First-principles data

With rev-vdW-DF2, we obtain for AlClF adsorbed on the (100) facet of NiAl with Al as the terminating layer a nearest-neighbor distance from adsorbate Al to surface Al of 2.69 angstrom, a d_min(F–Al), adsorbate F to surface Al of 1.83 angstrom, an Al-Cl bond length of the adsorbed species of 2.12 angstrom and an Al-F bond length of the adsorbed species of 1.88 angstrom.